## bare Co(0001), surface Co atom (bonded to 9 Co, and to O of the adsorbate; 0.2 Å above the adsorbate-free surface's top heavy atom) beside intact adsorbed MeOH, coverage 1.19 per nm²
r2SCAN+rVV10 results
shortest Co–Co bond: 2.48 Å
longest Co–Co bond length: 2.50 Å
surface–adsorbate Co–O bond length: 2.13 Å